Relaxed structures from a DFT study of Cl on C's site next to Ga on Si's site in SiC (P63mc)

They can include metastable forms and reference structures, such as a clean host or a free molecule. Learned potentials proposed many of the starting structures, and made any amorphous part.

A periodic cell (C199ClGaSi199, charge +2), relaxed in r2SCAN:
400
Lattice="15.3893 0 0 -7.6947 13.3275 0 0 0 20.1545" pbc="T T T"
Si 7.694 2.67 -0.002
Si -1.537 7.996 -0.002
Si 1.537 7.996 -0.002
C 1.651 2.729 1.842
C 13.738 2.729 1.842
Cl 7.694 13.271 1.811
C 3.105 0.005 1.885
C 6.168 0.006 1.885
C 9.221 0.006 1.885
C 12.284 0.005 1.885
C 4.637 2.666 1.889
C 7.694 2.669 1.888
C 10.751 2.666 1.889
C 0 5.327 1.889
C 6.161 5.334 1.887
C 9.228 5.334 1.887
C 3.101 5.356 1.882
C 12.288 5.356 1.882
C -1.539 7.995 1.889
C 1.539 7.995 1.889
C 4.618 7.989 1.885
C 7.694 8.002 1.89
C 10.771 7.99 1.885
C -6.142 10.638 1.886
C 6.142 10.638 1.886
C -3.072 10.66 1.89
C 0 10.662 1.889
C 3.072 10.66 1.89
Si 3.102 1.805 2.532
Si 6.167 1.784 2.524
Si 9.222 1.784 2.524
Si 12.287 1.805 2.532
Si 4.627 4.448 2.521
Si 7.694 4.444 2.522
Si 10.762 4.448 2.521
Si -1.58 4.478 2.51
Si 1.579 4.478 2.51
Si -3.08 7.113 2.522
Si 0 7.106 2.522
Si 3.079 7.113 2.522
Si 6.157 7.103 2.524
Si 9.232 7.103 2.524
Si -4.585 9.733 2.527
Si 4.585 9.733 2.527
Si -1.53 9.766 2.523
Si 1.529 9.766 2.523
Si 7.694 9.756 2.544
Si -3.027 12.434 2.527
Si 0 12.436 2.524
Si 3.026 12.434 2.527
Si -5.859 12.27 2.642
Si 5.858 12.27 2.642
Ga 0 2.158 2.66
C 3.078 1.778 4.425
C 6.157 1.777 4.418
C 9.232 1.777 4.418
C 12.31 1.778 4.425
C -1.542 4.437 4.414
C 1.542 4.437 4.414
C 4.618 4.443 4.416
C 7.694 4.443 4.416
C 10.771 4.443 4.416
C -3.078 7.106 4.416
C 0 7.105 4.416
C 3.077 7.106 4.416
C 6.155 7.107 4.417
C 9.233 7.107 4.417
C -4.614 9.768 4.419
C -1.538 9.771 4.417
C 1.537 9.771 4.417
C 4.614 9.768 4.419
C 7.694 9.772 4.428
C -6.14 12.427 4.438
C -3.072 12.438 4.419
C 0 12.438 4.417
C 3.072 12.438 4.419
C 6.139 12.427 4.438
C 0 1.781 4.554
Si 6.163 0.004 5.048
Si 9.225 0.004 5.048
Si 4.623 2.67 5.048
Si 7.694 2.668 5.045
Si 10.765 2.67 5.048
Si 0 5.328 5.04
Si 3.08 5.329 5.045
Si 6.157 5.328 5.044
Si 9.232 5.328 5.044
Si 12.309 5.329 5.045
Si -1.538 7.993 5.044
Si 1.537 7.993 5.044
Si 4.614 7.985 5.048
Si 7.694 7.983 5.05
Si 10.775 7.985 5.048
Si -3.07 10.657 5.049
Si 0 10.66 5.045
Si 3.07 10.657 5.049
Si 0 0.009 5.063
Si 3.105 0.016 5.069
Si 12.284 0.016 5.069
Si 1.551 2.671 5.088
Si 13.837 2.671 5.088
Si 6.151 10.632 5.073
Si 9.238 10.632 5.073
C 3.08 -0.001 6.94
C 6.156 0 6.932
C 9.233 0 6.932
C 12.309 -0.001 6.94
C 4.619 2.666 6.934
C 7.694 2.666 6.931
C 10.77 2.666 6.934
C 0 5.328 6.928
C 3.079 5.33 6.932
C 6.156 5.33 6.93
C 9.233 5.33 6.93
C 12.31 5.33 6.932
C -4.617 7.995 6.932
C -1.539 7.995 6.929
C 1.538 7.995 6.929
C 4.616 7.995 6.932
C 7.694 7.994 6.933
C -3.077 10.661 6.931
C 0 10.661 6.929
C 3.077 10.661 6.931
C 6.154 10.657 6.942
C 9.235 10.657 6.942
C 7.694 13.312 6.938
C 1.55 2.671 6.961
C 13.839 2.671 6.961
Si 1.541 0.89 7.573
Si 4.623 0.892 7.57
Si 7.694 0.89 7.565
Si 10.766 0.892 7.57
Si 13.848 0.89 7.573
Si 0 3.558 7.575
Si 3.086 3.558 7.578
Si 6.158 3.555 7.565
Si 9.231 3.555 7.565
Si 12.303 3.558 7.578
Si -1.539 6.218 7.562
Si 1.539 6.218 7.562
Si 4.617 6.217 7.564
Si 7.694 6.215 7.564
Si 10.772 6.217 7.564
Si -3.076 8.882 7.564
Si 0 8.883 7.562
Si 3.075 8.882 7.564
Si 6.154 8.876 7.57
Si 9.235 8.876 7.57
Si -4.612 11.547 7.57
Si -1.537 11.55 7.564
Si 1.536 11.55 7.564
Si 4.611 11.547 7.57
Si 7.694 11.543 7.577
C 1.538 0.886 9.462
C 4.617 0.889 9.46
C 7.694 0.889 9.456
C 10.772 0.889 9.46
C 13.851 0.886 9.462
C 0 3.555 9.464
C 3.082 3.556 9.466
C 6.156 3.554 9.457
C 9.232 3.554 9.457
C 12.307 3.556 9.466
C -1.54 6.219 9.455
C 1.539 6.219 9.455
C 4.617 6.219 9.456
C 7.694 6.219 9.456
C 10.772 6.219 9.456
C -3.078 8.884 9.455
C 0 8.885 9.455
C 3.077 8.884 9.455
C 6.155 8.883 9.459
C 9.233 8.883 9.459
C -4.616 11.549 9.459
C 4.616 11.549 9.459
C 7.694 11.547 9.463
C -1.539 11.55 9.455
C 1.538 11.55 9.455
Si 3.079 -0.001 10.082
Si 6.157 -0.001 10.08
Si 9.232 -0.001 10.08
Si 12.31 -0.001 10.082
Si -1.54 2.667 10.082
Si 1.54 2.667 10.082
Si 4.619 2.667 10.083
Si 7.694 2.666 10.08
Si 10.769 2.667 10.083
Si -3.079 5.333 10.082
Si 0 5.333 10.08
Si 3.078 5.333 10.082
Si 6.156 5.331 10.08
Si 9.233 5.331 10.08
Si -4.616 7.995 10.08
Si -1.538 7.996 10.078
Si 1.538 7.996 10.078
Si 4.615 7.995 10.08
Si 7.694 7.994 10.081
Si -6.154 10.659 10.083
Si -3.076 10.66 10.079
Si 0 10.661 10.078
Si 3.075 10.66 10.079
Si 6.154 10.659 10.083
Si -7.695 13.326 10.084
C 0 0 11.971
C 3.078 0 11.969
C 6.157 0 11.967
C 9.232 0 11.967
C 12.31 0 11.969
C -1.539 2.666 11.97
C 1.539 2.666 11.97
C 4.618 2.666 11.969
C 7.694 2.666 11.967
C 10.77 2.666 11.969
C -3.079 5.333 11.968
C 0 5.333 11.967
C 3.078 5.333 11.968
C 6.156 5.331 11.967
C 9.233 5.331 11.967
C -4.617 7.996 11.967
C -1.539 7.997 11.966
C 1.538 7.997 11.966
C 4.616 7.996 11.967
C 7.694 7.996 11.968
C -6.155 10.662 11.97
C -3.077 10.661 11.966
C 0 10.662 11.966
C 3.076 10.661 11.966
C 6.154 10.662 11.97
Si 0 1.778 12.595
Si 3.08 1.778 12.594
Si 6.157 1.777 12.596
Si 9.232 1.777 12.596
Si 12.309 1.778 12.594
Si -1.539 4.446 12.593
Si 1.539 4.446 12.593
Si 4.617 4.444 12.596
Si 7.694 4.443 12.596
Si 10.772 4.444 12.596
Si -3.077 7.109 12.595
Si 0 7.11 12.596
Si 3.077 7.109 12.595
Si 6.155 7.108 12.596
Si 9.234 7.108 12.596
Si -4.614 9.772 12.593
Si -1.538 9.773 12.595
Si 1.537 9.773 12.595
Si 4.613 9.772 12.593
Si 7.694 9.771 12.593
Si -6.156 12.439 12.594
Si -3.075 12.438 12.593
Si 0 12.438 12.595
Si 3.074 12.438 12.593
Si 6.155 12.439 12.594
C 0 1.778 14.496
C 3.079 1.779 14.489
C 6.157 1.777 14.491
C 9.232 1.777 14.491
C 12.309 1.779 14.489
C -1.539 4.447 14.488
C 1.539 4.447 14.488
C 4.617 4.444 14.492
C 7.694 4.443 14.492
C 10.772 4.444 14.492
C -3.077 7.111 14.491
C 0 7.11 14.492
C 3.077 7.111 14.491
C 6.155 7.109 14.492
C 9.234 7.109 14.492
C -4.613 9.773 14.488
C -1.538 9.774 14.491
C 1.537 9.774 14.491
C 4.613 9.773 14.488
C 7.694 9.773 14.489
C -6.156 12.44 14.496
C -3.074 12.438 14.488
C 0 12.438 14.492
C 3.074 12.438 14.488
C 6.155 12.44 14.496
Si 0 0.002 15.103
Si 3.086 0.001 15.098
Si 6.158 0.001 15.11
Si 9.231 0.001 15.11
Si 12.302 0.001 15.098
Si -1.543 2.674 15.099
Si 1.542 2.674 15.099
Si 4.621 2.667 15.108
Si 7.694 2.667 15.112
Si 10.768 2.667 15.108
Si -3.079 5.335 15.109
Si 0 5.335 15.11
Si 3.079 5.335 15.109
Si 6.156 5.331 15.111
Si 9.232 5.331 15.111
Si -4.616 7.996 15.11
Si -1.539 7.997 15.112
Si 1.538 7.997 15.112
Si 4.615 7.996 15.11
Si 7.694 7.994 15.109
Si -6.151 10.656 15.097
Si -3.075 10.661 15.108
Si 0 10.662 15.112
Si 3.074 10.661 15.108
Si 6.15 10.656 15.097
C 0 0.002 17.036
C 6.158 0 17.003
C 9.231 0 17.003
C -1.544 2.68 16.99
C 1.544 2.68 16.99
C 4.621 2.667 16.999
C 7.694 2.667 17.003
C 10.768 2.667 16.999
C -3.08 5.338 16.998
C 0 5.334 17.002
C 3.079 5.338 16.998
C 6.156 5.333 17.003
C 9.232 5.333 17.003
C -4.615 7.997 17.002
C -1.539 7.998 17.004
C 1.538 7.998 17.004
C 4.615 7.997 17.002
C 7.694 7.997 17.003
C -6.146 10.654 16.989
C -3.076 10.662 17.002
C 0 10.662 17.004
C 3.075 10.662 17.002
C 6.145 10.654 16.989
C -4.604 13.326 16.99
C 4.603 13.326 16.99
Si 1.582 0.916 17.577
Si 4.628 0.894 17.626
Si 7.694 0.892 17.63
Si 10.761 0.894 17.626
Si 13.807 0.916 17.577
Si 0 3.563 17.625
Si 3.091 3.566 17.621
Si 6.159 3.557 17.631
Si 9.23 3.557 17.631
Si 12.298 3.566 17.621
Si -1.54 6.222 17.631
Si 1.54 6.222 17.631
Si 4.619 6.221 17.628
Si 7.694 6.219 17.631
Si 10.77 6.221 17.628
Si -3.076 8.884 17.63
Si 0 8.885 17.633
Si 3.075 8.884 17.63
Si 6.152 8.876 17.626
Si 9.236 8.876 17.626
Si -4.609 11.548 17.619
Si 4.609 11.548 17.619
Si 7.694 11.502 17.573
Si -1.536 11.551 17.631
Si 1.536 11.551 17.631
C 1.568 0.907 19.494
C 4.618 0.891 19.529
C 7.694 0.892 19.528
C 10.771 0.891 19.529
C 13.82 0.907 19.494
C 0 3.555 19.525
C 3.091 3.563 19.511
C 6.158 3.557 19.528
C 9.231 3.557 19.528
C 12.298 3.563 19.511
C -1.541 6.22 19.529
C 1.54 6.22 19.529
C 4.621 6.224 19.525
C 7.694 6.224 19.529
C 10.767 6.224 19.525
C -3.078 8.885 19.53
C 0 8.885 19.531
C 3.077 8.885 19.53
C 6.155 8.888 19.528
C 9.233 8.888 19.528
C 7.694 11.519 19.488
C -4.612 11.55 19.524
C -1.538 11.552 19.53
C 1.537 11.552 19.53
C 4.612 11.55 19.524
Si 0 0.005 19.639
Si 6.162 0.001 20.148
Si 9.227 0.001 20.148
Si -1.555 2.7 20.141
Si 1.554 2.7 20.141
Si 3.085 5.339 20.146
Si 12.304 5.339 20.146
Si -4.614 7.994 20.148
Si 4.613 7.994 20.148
Si -6.135 10.654 20.133
Si -3.067 10.657 20.149
Si 3.067 10.657 20.149
Si 6.135 10.654 20.133
Si -4.598 13.318 20.135
Si 4.598 13.318 20.135
Si 4.623 2.673 20.152
Si 10.766 2.673 20.152
Si 0 5.337 20.152
Si 6.157 5.333 20.151
Si 9.231 5.333 20.151
Si 7.694 7.996 20.152
Si 0 10.66 20.152

A periodic cell (C199ClGaSi199, charge +1, net moment 1 μB), relaxed in r2SCAN:
400
Lattice="15.3893 0 0 -7.6947 13.3275 0 0 0 20.1545" pbc="T T T"
C 1.648 2.731 1.836
C 13.74 2.731 1.836
C 7.694 13.2 1.836
C 3.078 0.003 1.889
C 6.156 0 1.888
C 9.232 0 1.888
C 12.31 0.003 1.889
C 4.639 2.67 1.885
C 7.694 2.667 1.885
C 10.749 2.67 1.885
C -0.001 5.331 1.895
C 6.159 5.333 1.884
C 9.229 5.333 1.884
C 3.092 5.35 1.885
C 12.296 5.35 1.885
C -1.54 7.999 1.889
C 1.539 7.999 1.889
C 4.618 7.996 1.885
C 7.694 7.99 1.88
C 10.77 7.996 1.885
C 6.147 10.641 1.883
C 9.242 10.641 1.883
C -3.078 10.662 1.89
C -0.001 10.663 1.888
C 3.077 10.662 1.89
Ga -0.001 1.775 2.135
Si 3.1 1.79 2.49
Si 6.165 1.778 2.511
Si 9.223 1.778 2.511
Si 12.288 1.79 2.49
Si 4.625 4.448 2.51
Si 7.694 4.444 2.514
Si 10.763 4.448 2.51
Si -1.562 4.458 2.491
Si 1.561 4.458 2.491
Si -3.085 7.119 2.512
Si -0.001 7.113 2.516
Si 3.084 7.119 2.512
Si 6.156 7.108 2.514
Si 9.232 7.108 2.514
Si -4.615 9.765 2.518
Si -1.539 9.776 2.517
Si 1.538 9.776 2.517
Si 4.614 9.765 2.518
Si 7.694 9.762 2.51
Si -6.152 12.415 2.495
Si -3.077 12.439 2.516
Si -0.001 12.438 2.517
Si 3.076 12.439 2.516
Si 6.151 12.415 2.495
C 3.104 1.78 4.411
C 6.166 1.774 4.412
C 9.222 1.774 4.412
C 12.285 1.78 4.411
C 4.623 4.447 4.414
C 7.694 4.442 4.414
C 10.766 4.447 4.414
C -1.554 4.474 4.411
C 1.553 4.474 4.411
C -3.081 7.121 4.412
C -0.001 7.112 4.415
C 3.08 7.121 4.412
C 6.154 7.106 4.414
C 9.234 7.106 4.414
C -4.61 9.762 4.416
C -1.538 9.777 4.415
C 1.537 9.777 4.415
C 4.609 9.761 4.416
C 7.694 9.752 4.405
C -6.113 12.414 4.396
C -3.076 12.441 4.415
C -0.001 12.439 4.414
C 3.075 12.441 4.415
C 6.112 12.414 4.396
Cl -0.001 1.768 4.494
Si 4.661 2.675 5.044
Si 7.694 2.668 5.04
Si 10.727 2.675 5.043
Si 6.163 5.336 5.04
Si 9.225 5.336 5.04
Si -0.001 5.352 5.049
Si 3.109 5.371 5.043
Si 12.279 5.371 5.043
Si -1.54 8.005 5.039
Si 1.539 8.005 5.039
Si 4.619 7.998 5.041
Si 7.694 7.987 5.038
Si 10.769 7.998 5.041
Si -3.079 10.659 5.039
Si -0.001 10.664 5.039
Si 3.078 10.659 5.039
Si -4.606 13.318 5.046
Si -1.535 13.324 5.04
Si 1.534 13.324 5.04
Si 4.605 13.318 5.046
Si 6.154 10.627 5.052
Si 9.234 10.627 5.052
Si 1.83 2.84 5.159
Si 13.559 2.84 5.159
Si 7.694 12.753 5.247
C 3.078 -0.001 6.929
C 6.156 0.001 6.928
C 9.232 0.001 6.928
C 12.31 -0.001 6.929
C 4.624 2.668 6.933
C 7.694 2.666 6.929
C 10.764 2.668 6.933
C -0.001 5.337 6.93
C 3.084 5.338 6.932
C 6.157 5.332 6.93
C 9.231 5.332 6.93
C 12.305 5.338 6.932
C -4.617 7.994 6.93
C -1.54 7.999 6.928
C 1.539 7.999 6.928
C 4.615 7.994 6.93
C 7.694 7.995 6.93
C -6.14 10.646 6.943
C 6.139 10.646 6.944
C -3.076 10.663 6.928
C -0.001 10.663 6.927
C 3.074 10.663 6.928
C -0.001 0.002 6.988
C 1.557 2.68 6.958
C 13.831 2.68 6.958
Si 1.551 0.881 7.575
Si 4.623 0.887 7.565
Si 7.694 0.889 7.562
Si 10.765 0.887 7.565
Si 13.837 0.881 7.575
Si -0.001 3.576 7.573
Si 3.112 3.576 7.596
Si 6.164 3.558 7.567
Si 9.224 3.558 7.567
Si 12.276 3.576 7.596
Si -1.544 6.23 7.565
Si 1.543 6.23 7.565
Si 4.624 6.226 7.566
Si 7.694 6.221 7.563
Si 10.764 6.226 7.566
Si -3.08 8.887 7.561
Si -0.001 8.889 7.561
Si 3.079 8.887 7.561
Si 6.151 8.876 7.569
Si 9.237 8.876 7.569
Si -4.612 11.541 7.568
Si 4.611 11.541 7.568
Si 7.694 11.512 7.572
Si -1.538 11.55 7.56
Si 1.537 11.55 7.56
C 1.541 0.89 9.459
C 4.617 0.89 9.456
C 7.694 0.889 9.455
C 10.771 0.89 9.456
C 13.847 0.89 9.459
C -0.001 3.554 9.455
C 3.083 3.558 9.471
C 6.157 3.555 9.458
C 9.232 3.555 9.458
C 12.305 3.558 9.471
C -1.54 6.22 9.456
C 1.539 6.22 9.456
C 4.617 6.22 9.458
C 7.694 6.219 9.457
C 10.771 6.22 9.458
C -3.079 8.886 9.455
C -0.001 8.886 9.454
C 3.078 8.886 9.455
C 6.155 8.881 9.461
C 9.233 8.881 9.461
C 7.694 11.539 9.467
C -4.617 11.551 9.459
C -1.539 11.551 9.454
C 1.538 11.551 9.454
C 4.616 11.551 9.459
Si 6.157 -0.001 10.08
Si 9.231 -0.001 10.08
Si 1.54 2.665 10.086
Si 4.623 2.664 10.088
Si 7.694 2.665 10.082
Si 10.765 2.664 10.088
Si 13.848 2.665 10.086
Si -3.081 5.338 10.088
Si -0.001 5.336 10.083
Si 3.08 5.338 10.088
Si 6.157 5.332 10.083
Si 9.231 5.332 10.083
Si -4.617 7.997 10.083
Si -1.54 8 10.08
Si 1.538 8 10.08
Si 4.616 7.997 10.083
Si 7.694 7.994 10.084
Si -3.077 10.662 10.081
Si -0.001 10.663 10.079
Si 3.076 10.662 10.081
Si 6.154 10.657 10.086
Si 9.234 10.657 10.086
Si -4.614 13.326 10.084
Si 4.612 13.326 10.084
Si 7.694 13.321 10.08
C -0.001 0 11.966
C 3.078 0 11.969
C 6.155 0 11.967
C 9.233 0 11.967
C 12.31 0 11.969
C -1.539 2.667 11.968
C 1.538 2.666 11.968
C 4.618 2.665 11.97
C 7.694 2.665 11.967
C 10.771 2.665 11.97
C -3.078 5.333 11.97
C -0.001 5.332 11.967
C 3.077 5.333 11.97
C 6.155 5.331 11.968
C 9.233 5.331 11.968
C -4.617 7.997 11.968
C -1.539 7.998 11.967
C 1.538 7.998 11.967
C 4.615 7.997 11.968
C 7.694 7.996 11.97
C -6.154 10.661 11.971
C -3.077 10.662 11.967
C -0.001 10.662 11.967
C 3.076 10.662 11.967
C 6.153 10.661 11.971
Si -0.001 1.776 12.599
Si 3.078 1.777 12.6
Si 6.157 1.776 12.599
Si 9.231 1.776 12.599
Si 12.31 1.777 12.6
Si -1.54 4.444 12.599
Si 1.538 4.444 12.599
Si 4.617 4.444 12.599
Si 7.694 4.443 12.599
Si 10.771 4.444 12.599
Si -3.078 7.111 12.6
Si -0.001 7.11 12.598
Si 3.077 7.111 12.6
Si 6.155 7.109 12.599
Si 9.233 7.109 12.599
Si -4.615 9.773 12.599
Si -1.539 9.775 12.599
Si 1.538 9.775 12.599
Si 4.614 9.773 12.599
Si 7.694 9.773 12.599
Si -6.156 12.438 12.598
Si -3.077 12.438 12.599
Si -0.001 12.439 12.598
Si 3.076 12.439 12.599
Si 6.155 12.438 12.598
C -0.001 1.777 14.491
C 3.077 1.777 14.492
C 6.156 1.776 14.491
C 9.232 1.776 14.491
C 12.311 1.777 14.492
C -1.539 4.443 14.492
C 1.538 4.443 14.492
C 4.616 4.443 14.491
C 7.694 4.442 14.492
C 10.772 4.443 14.491
C -3.077 7.11 14.491
C -0.001 7.109 14.492
C 3.076 7.11 14.491
C 6.154 7.109 14.492
C 9.234 7.109 14.492
C -4.615 9.773 14.491
C -1.539 9.774 14.493
C 1.538 9.774 14.493
C 4.614 9.773 14.491
C 7.694 9.774 14.492
C -6.156 12.439 14.491
C -3.078 12.439 14.492
C -0.001 12.439 14.492
C 3.077 12.439 14.492
C 6.155 12.439 14.491
Si -0.001 -0.001 15.113
Si 3.078 0 15.114
Si 6.156 0 15.115
Si 9.232 0 15.115
Si 12.31 0 15.114
Si -1.54 2.666 15.113
Si 1.539 2.666 15.113
Si 4.618 2.665 15.111
Si 7.694 2.665 15.114
Si 10.77 2.665 15.111
Si -3.079 5.334 15.111
Si -0.001 5.333 15.114
Si 3.077 5.334 15.111
Si 6.155 5.332 15.113
Si 9.233 5.332 15.113
Si -4.617 7.997 15.114
Si -1.539 7.998 15.115
Si 1.538 7.998 15.115
Si 4.615 7.997 15.114
Si 7.694 7.997 15.114
Si -6.154 10.661 15.111
Si -3.078 10.662 15.115
Si -0.001 10.662 15.116
Si 3.077 10.662 15.115
Si 6.153 10.661 15.111
C 3.078 0 17.002
C 6.156 0 17.004
C 9.233 0 17.004
C 12.31 0 17.002
C -1.541 2.667 17.002
C 1.54 2.667 17.002
C 4.62 2.665 16.997
C 7.694 2.665 17.002
C 10.768 2.665 16.997
C -3.079 5.336 16.997
C -0.001 5.333 17.003
C 3.078 5.336 16.997
C 6.155 5.332 17.001
C 9.233 5.332 17.001
C -4.616 7.997 17.002
C -1.539 7.998 17.005
C 1.538 7.998 17.005
C 4.615 7.997 17.002
C 7.694 7.996 17.001
C -6.153 10.66 16.997
C -3.078 10.662 17.004
C -0.001 10.663 17.005
C 3.077 10.662 17.004
C 6.152 10.66 16.997
C 7.694 13.325 17.002
Si 1.539 0.888 17.628
Si 4.617 0.889 17.631
Si 7.694 0.889 17.633
Si 10.771 0.889 17.631
Si 13.849 0.888 17.628
Si -0.001 3.556 17.628
Si 3.087 3.56 17.617
Si 6.157 3.555 17.629
Si 9.231 3.555 17.629
Si 12.302 3.56 17.617
Si -1.54 6.221 17.632
Si 1.539 6.221 17.632
Si 4.618 6.222 17.629
Si 7.694 6.22 17.629
Si 10.771 6.222 17.629
Si -3.078 8.886 17.633
Si -0.001 8.886 17.634
Si 3.077 8.886 17.633
Si 6.155 8.884 17.629
Si 9.234 8.884 17.629
Si 7.694 11.54 17.618
Si -4.617 11.55 17.632
Si -1.539 11.551 17.634
Si 1.538 11.551 17.634
Si 4.616 11.55 17.632
C 1.538 0.889 19.526
C 4.618 0.891 19.528
C 7.694 0.889 19.529
C 10.77 0.891 19.528
C 13.85 0.889 19.526
C -0.001 3.555 19.527
C 3.1 3.568 19.503
C 6.16 3.556 19.525
C 9.228 3.556 19.525
C 12.288 3.568 19.503
C -1.541 6.22 19.53
C 1.54 6.22 19.53
C 4.62 6.223 19.525
C 7.694 6.219 19.524
C 10.768 6.223 19.525
C -3.079 8.886 19.53
C -0.001 8.886 19.531
C 3.078 8.886 19.53
C 6.154 8.88 19.524
C 9.234 8.88 19.524
C 7.694 11.524 19.502
C -4.618 11.55 19.529
C -1.54 11.551 19.531
C 1.539 11.551 19.531
C 4.617 11.55 19.529
Si 3.079 0.001 20.147
Si 12.309 0.001 20.147
Si 1.573 2.686 20.114
Si 4.626 2.669 20.143
Si 7.694 2.667 20.148
Si 10.762 2.669 20.143
Si 13.815 2.686 20.114
Si -0.001 5.332 20.149
Si 3.086 5.339 20.144
Si 6.158 5.333 20.147
Si 9.231 5.333 20.147
Si 12.303 5.339 20.144
Si -4.619 7.997 20.149
Si 4.618 7.997 20.149
Si 7.694 7.994 20.145
Si 6.153 10.652 20.146
Si 9.235 10.652 20.146
Si 7.694 13.286 20.117
Si 6.156 0 20.15
Si 9.232 0 20.15
Si -1.54 7.999 20.151
Si 1.539 7.999 20.151
Si -3.078 10.662 20.152
Si -0.001 10.663 20.152
Si 3.077 10.662 20.152
